Compound	Space group	Case	Functional	Computed smallest direct gap [eV]
orthorhombic PbTiO3 (lead(II) titanate)	Amm2	(001)-plane biaxial strain: -2%	PBE0	4.518